dissociation of adsorbed cyclo[C(CH₂CH₂)CH(O)CHCHCHCH] into cyclo[C(CH₂CH)CH(O)CHCHCHCH]* and H* on Ru(101̄1) / harmonic transition-state theory on optB88-vdW//rev-vdW-DF2 (remark: the same calculation in rev-vdW-DF2 missed its lab check on barriers) / log10 k_fwd (s⁻¹) at 200 °C: 10.7 / log10 k_fwd (s⁻¹) at 300 °C: 11.2 / log10 k_fwd (s⁻¹) at 400 °C: 11.5 / base-10 logarithm of the per-site reverse rate constant in s⁻¹ at 300 °C and unit coverages: 7.5
the reaction Ti(N(CH3)2)2(Cp)* → Ti(N(CH3)2)2* + (Cp)* on N/Ti-terminated TiN(100) / harmonic transition-state theory on RPBE//rev-vdW-DF2 (remark: DFT didn't follow the whole path) / log10 k_fwd (s⁻¹) at 200 °C: 2.9 / log10 k_fwd (s⁻¹) at 300 °C: 4.9 / log10 k_fwd (s⁻¹) at 400 °C: 6.3 / base-10 logarithm of the per-site reverse rate constant in s⁻¹ at 300 °C and unit coverages: 8.2
dissociation of adsorbed MoO(CH₂CHCHCH₂) into adsorbed Mo(CH₂CHCHCH₂) and O on Mo(110) / harmonic transition-state theory on r2SCAN+rVV10//rev-vdW-DF2 (remark: the same calculation in rev-vdW-DF2 missed its lab check on barriers; close to its periodic image, so may depend on the cell's size; no saddle was found on the path) / log10 k_fwd (s⁻¹) at 200 °C: 5.7 / log10 k_fwd (s⁻¹) at 300 °C: 7.2 / log10 k_fwd (s⁻¹) at 400 °C: 8.3
surface reaction Al(CH₃)₃F(ads) + RhF₅(ads) → Al(CH₃)₂F(ads) + Rh(CH₃)F₅(ads) on Rh(111) / harmonic transition-state theory on RPBE//rev-vdW-DF2 (remark: a bond is so stretched that an adsorbate may be little more than its pieces; a pose with a barely broken bond is lower; only an estimate, as no saddle converged; further bonds break past the saddle) / log10 of the forward rate constant in site⁻¹ s⁻¹ at 200 °C and unit coverages: -0.9 / log10 of the forward rate constant in site⁻¹ s⁻¹ at 300 °C and unit coverages: 1.4 / log10 of the forward rate constant in site⁻¹ s⁻¹ at 400 °C and unit coverages: 3.0
reaction Ir(C2H4)2(Cp)* + O* → Ir(C2H4)2* + cyclo[CH(O)CHCHCHCH]* on Ir(211) / harmonic transition-state theory on rev-vdW-DF2 (remark: this method missed its lab check on barriers; only an estimate, as no saddle converged) / log10 of the forward rate constant in site⁻¹ s⁻¹ at 200 °C and unit coverages: 3.4 / log10 of the forward rate constant in site⁻¹ s⁻¹ at 300 °C and unit coverages: 5.5 / log10 of the forward rate constant in site⁻¹ s⁻¹ at 400 °C and unit coverages: 7.1 / base-10 logarithm of the per-site reverse rate constant in s⁻¹ at 300 °C and unit coverages: -5.3
Al(N(CH₃)₂)3F* → Al(N(CH₃)₂)2F* + N(CH₃)₂* on the Al-terminated Al₃Ti(110) surface / harmonic transition-state theory on optB88-vdW//rev-vdW-DF2 (remark: the same calculation in rev-vdW-DF2 missed its lab check on barriers) / log10 k_fwd (s⁻¹) at 200 °C: 8.4 / log10 k_fwd (s⁻¹) at 300 °C: 9.2 / log10 k_fwd (s⁻¹) at 400 °C: 9.8 / base-10 logarithm of the per-site reverse rate constant in s⁻¹ at 300 °C and unit coverages: 1.5
fragmentation CHCCHCHC(a) → CHCHC(a) + CHC(a) on (101̄1)-oriented ε-TaN with nitrogen termination / harmonic transition-state theory on optB88-vdW//rev-vdW-DF2 (remark: the same calculation in rev-vdW-DF2 missed its lab check on barriers; the barrier may be far too high, as the path may not begin at the reactant's lowest pose) / log10 k_fwd (s⁻¹) at 200 °C: -1.4 / log10 k_fwd (s⁻¹) at 300 °C: 1.1 / log10 k_fwd (s⁻¹) at 400 °C: 2.9 / base-10 logarithm of the per-site reverse rate constant in s⁻¹ at 300 °C and unit coverages: 0.1
CH₃CHCH* → CH₃CCH* + H* on Al/Rh-terminated RhAl(110) / harmonic transition-state theory on r2SCAN+rVV10//rev-vdW-DF2 (remark: the same calculation in rev-vdW-DF2 missed its lab check on barriers) / log10 k_fwd (s⁻¹) at 200 °C: 7.3 / log10 k_fwd (s⁻¹) at 300 °C: 8.3 / log10 k_fwd (s⁻¹) at 400 °C: 9.1 / base-10 logarithm of the per-site reverse rate constant in s⁻¹ at 300 °C and unit coverages: 2.2
reaction CuCl* → Cu* + Cl* on Al-terminated θ-CuAl2(001) precovered with 4.1 CH3 per nm², cell cross-section 1.46 nm^2 / harmonic transition-state theory on RPBE//rev-vdW-DF2 (remark: the surface itself rearranges; an adsorbed state may be short-lived; it may split as it lands; no saddle, as the path falls straight to the products) / log10 k_fwd (s⁻¹) at 200 °C: 11.5 / log10 k_fwd (s⁻¹) at 300 °C: 11.7 / log10 k_fwd (s⁻¹) at 400 °C: 11.8
the reaction cyclo[CH(SiH2)CHCHCHCH]* → cyclo[CH(SiH)CHCHCHCH]* + H* on Co/Si-terminated CoSi2(110) / harmonic transition-state theory on rev-vdW-DF2 (remark: this method missed its lab check on barriers; the saddle has no imaginary mode on a rigid slab) / log10 k_fwd (s⁻¹) at 200 °C: 10.7 / log10 k_fwd (s⁻¹) at 300 °C: 11.1 / log10 k_fwd (s⁻¹) at 400 °C: 11.3 / base-10 logarithm of the per-site reverse rate constant in s⁻¹ at 300 °C and unit coverages: 11.8
the reaction cyclo[CH(SiI2)CHCHCHCH]* → (Cp)* + SiI2* on Si-terminated NiSi2(111) / harmonic transition-state theory on optB88-vdW//rev-vdW-DF2 (remark: the same calculation in rev-vdW-DF2 missed its lab check on barriers; a reactant or product has no intact minimum) / log10 k_fwd (s⁻¹) at 200 °C: -0.8 / log10 k_fwd (s⁻¹) at 300 °C: 1.7 / log10 k_fwd (s⁻¹) at 400 °C: 3.4
CH₃N(CH₃)CH₂C(CH₃)O* ⟶ CH₃N(CH₃)CHC(CH₃)O* + H* at the Ni-terminated (100) facet of δ-phase Ni₂Si (lattice constants b < a < c) / harmonic transition-state theory on r2SCAN+rVV10//rev-vdW-DF2 (remark: the same calculation in rev-vdW-DF2 missed its lab check on barriers) / log10 k_fwd (s⁻¹) at 200 °C: 6.2 / log10 k_fwd (s⁻¹) at 300 °C: 7.6 / log10 k_fwd (s⁻¹) at 400 °C: 8.6 / base-10 logarithm of the per-site reverse rate constant in s⁻¹ at 300 °C and unit coverages: 6.3 / log10 of the reactive sticking coefficient at 300 °C: 0.0
Al(C₂H₅)₂Br* → Al(C₂H₅)₂* + Br* on Al/Sc-terminated Al₃Sc(111) / harmonic transition-state theory on optB88-vdW//rev-vdW-DF2 (remark: the same calculation in rev-vdW-DF2 missed its lab check on barriers; an earlier saddle may be higher; no saddle was found on the path) / log10 k_fwd (s⁻¹) at 200 °C: 12.9 / log10 k_fwd (s⁻¹) at 300 °C: 13.0 / log10 k_fwd (s⁻¹) at 400 °C: 13.1 / base-10 logarithm of the per-site reverse rate constant in s⁻¹ at 300 °C and unit coverages: 12.2 / log10 of the reactive sticking coefficient at 300 °C: 0.0
surface reaction MoCl₅* + H* → MoCl₄* + HCl* on the Si-terminated Mo₅Si₃(110) surface / harmonic transition-state theory on optB88-vdW//rev-vdW-DF2 (remark: the same calculation in rev-vdW-DF2 missed its lab check on barriers; only an estimate, as no saddle converged; further bonds break past the saddle) / log10 of the forward rate constant in site⁻¹ s⁻¹ at 200 °C and unit coverages: -8.7 / log10 of the forward rate constant in site⁻¹ s⁻¹ at 300 °C and unit coverages: -4.5 / log10 of the forward rate constant in site⁻¹ s⁻¹ at 400 °C and unit coverages: -1.6
dissociation of adsorbed BHBr₂ into adsorbed BBr₂ and H on W(110) / harmonic transition-state theory on RPBE//rev-vdW-DF2 / log10 k_fwd (s⁻¹) at 200 °C: 9.3 / log10 k_fwd (s⁻¹) at 300 °C: 10.1 / log10 k_fwd (s⁻¹) at 400 °C: 10.7 / base-10 logarithm of the per-site reverse rate constant in s⁻¹ at 300 °C and unit coverages: 9.7 / log10 of the reactive sticking coefficient at 300 °C: 0.0
Al(CH₃CH(CH₂)CH₃)3F* → Al(CH₃CH(CH₂)CH₃)3* + F* on the Al-terminated Al₃Ta(110) surface / harmonic transition-state theory on RPBE//rev-vdW-DF2 / log10 k_fwd (s⁻¹) at 200 °C: 3.9 / log10 k_fwd (s⁻¹) at 300 °C: 5.6 / log10 k_fwd (s⁻¹) at 400 °C: 6.8 / base-10 logarithm of the per-site reverse rate constant in s⁻¹ at 300 °C and unit coverages: 11.7
splitting of an adsorbed H₂ molecule into 2 H adatoms on Ni(111) / harmonic transition-state theory on r2SCAN+rVV10//rev-vdW-DF2 (remark: the same calculation in rev-vdW-DF2 missed its lab check on barriers; it probably has a faster way to split) / log10 k_fwd (s⁻¹) at 200 °C: 13.0 / log10 k_fwd (s⁻¹) at 300 °C: 13.1 / log10 k_fwd (s⁻¹) at 400 °C: 13.1 / base-10 logarithm of the per-site reverse rate constant in s⁻¹ at 300 °C and unit coverages: 6.6 / log10 of the reactive sticking coefficient at 300 °C: 0.0
CHCHCHO* + O* → CCHCHO* + OH* on Cu(111) / harmonic transition-state theory on optB88-vdW//rev-vdW-DF2 (remark: the same calculation in rev-vdW-DF2 missed its lab check on barriers) / log10 of the forward rate constant in site⁻¹ s⁻¹ at 200 °C and unit coverages: 4.0 / log10 of the forward rate constant in site⁻¹ s⁻¹ at 300 °C and unit coverages: 5.6 / log10 of the forward rate constant in site⁻¹ s⁻¹ at 400 °C and unit coverages: 6.8 / base-10 logarithm of the per-site reverse rate constant in s⁻¹ at 300 °C and unit coverages: 3.7
MoOCl₂(ads) → MoOCl(ads) + Cl(ads) on hexagonal MoSi₂(101̄1) (Si termination) / harmonic transition-state theory on RPBE//rev-vdW-DF2 / log10 k_fwd (s⁻¹) at 200 °C: 4.2 / log10 k_fwd (s⁻¹) at 300 °C: 5.7 / log10 k_fwd (s⁻¹) at 400 °C: 6.8 / base-10 logarithm of the per-site reverse rate constant in s⁻¹ at 300 °C and unit coverages: 7.3
the reaction SiHBr3* → SiBr3* + H* on Si-terminated TiSi(210) (axes b < c < a) / harmonic transition-state theory on r2SCAN+rVV10//rev-vdW-DF2 (remark: the same calculation in rev-vdW-DF2 missed its lab check on barriers; it probably has a faster way to split) / log10 k_fwd (s⁻¹) at 200 °C: 12.7 / log10 k_fwd (s⁻¹) at 300 °C: 12.7 / log10 k_fwd (s⁻¹) at 400 °C: 12.7 / base-10 logarithm of the per-site reverse rate constant in s⁻¹ at 300 °C and unit coverages: 9.4 / log10 of the reactive sticking coefficient at 300 °C: 0.0
adsorbed SiH₄ + adsorbed F → adsorbed SiH₃ + adsorbed HF on Ru/Si-terminated CsCl-type RuSi(110) / harmonic transition-state theory on RPBE//rev-vdW-DF2 / log10 of the forward rate constant in site⁻¹ s⁻¹ at 200 °C and unit coverages: -0.7 / log10 of the forward rate constant in site⁻¹ s⁻¹ at 300 °C and unit coverages: 1.7 / log10 of the forward rate constant in site⁻¹ s⁻¹ at 400 °C and unit coverages: 3.4 / base-10 logarithm of the per-site reverse rate constant in s⁻¹ at 300 °C and unit coverages: 6.2
reaction Al(dmap)I2* → AlI2* + dmap* on Al/Ni-terminated NiAl(110), dmap: 1-dimethylamino-2-propoxide / harmonic transition-state theory on r2SCAN+rVV10//rev-vdW-DF2 (remark: the same calculation in rev-vdW-DF2 missed its lab check on barriers; a bond is so stretched that an adsorbate may be little more than its pieces; the barrier may be far too high, as the path may not begin at the reactant's lowest pose; DFT didn't follow the whole path) / log10 k_fwd (s⁻¹) at 200 °C: 1.1 / log10 k_fwd (s⁻¹) at 300 °C: 3.3 / log10 k_fwd (s⁻¹) at 400 °C: 4.8
the reaction AlH2(iPr-amd)* → AlH2* + iPr-amd* on Al/Co-terminated CoAl(110), iPr-amd: N,N'-diisopropylacetamidinate / harmonic transition-state theory on r2SCAN+rVV10//rev-vdW-DF2 (remark: the same calculation in rev-vdW-DF2 missed its lab check on barriers; only an estimate, as no saddle converged; the slab's lower magnetic state isn't used; further bonds break past the saddle) / log10 k_fwd (s⁻¹) at 200 °C: -25.3 / log10 k_fwd (s⁻¹) at 300 °C: -18.5 / log10 k_fwd (s⁻¹) at 400 °C: -13.8 / base-10 logarithm of the per-site reverse rate constant in s⁻¹ at 300 °C and unit coverages: -6.0 / log10 of the reactive sticking coefficient at 300 °C: 0.0
elementary step CH₂NH* → CH₂* + NH* on NiSi(111) with mixed Ni/Si termination / harmonic transition-state theory on optB88-vdW//rev-vdW-DF2 (remark: the same calculation in rev-vdW-DF2 missed its lab check on barriers) / log10 k_fwd (s⁻¹) at 200 °C: 3.3 / log10 k_fwd (s⁻¹) at 300 °C: 5.1 / log10 k_fwd (s⁻¹) at 400 °C: 6.5 / base-10 logarithm of the per-site reverse rate constant in s⁻¹ at 300 °C and unit coverages: 1.2 / log10 of the reactive sticking coefficient at 300 °C: 0.0
reaction cyclo[CH(SiH)CHCHCHCH]* → cyclo[CH(Si)CHCHCHCH]* + H* on Si-terminated C49-TiSi2(021) (axes a < c < b) / harmonic transition-state theory on RPBE//rev-vdW-DF2 / log10 k_fwd (s⁻¹) at 200 °C: 11.0 / log10 k_fwd (s⁻¹) at 300 °C: 11.8 / log10 k_fwd (s⁻¹) at 400 °C: 12.3 / base-10 logarithm of the per-site reverse rate constant in s⁻¹ at 300 °C and unit coverages: 7.0